Computed values

- Bi4Te2O16I2Cl2 (#9): r2SCAN enthalpy of formation -0.99 eV per atom
- TiYCsS4 (#11): r2SCAN+rVV10 enthalpy of formation -1.88 eV per atom
- Sc3Y4 (#139): r2SCAN enthalpy of formation 0.08 eV per atom
- Li2PbSnCl6 (R3): r2SCAN+rVV10 enthalpy of formation -1.62 eV per atom